Calculated properties

Task: estimate the DFT-HSE06 result for tetragonal Al6 Ca1 Pd1 [P4/mmm, #123].
Answer: elastic stiffness constant C$_{33}$ 110.9 GPa, elastic stiffness constant C$_{44}$ 52.58 GPa, Poisson's ratio (Hill) 0.291, aggregate compressional wave velocity V$_P$ 6.303 km s⁻¹, polycrystalline transverse sound velocity 3.423 km s⁻¹ and θ$_D$^el 423.7 K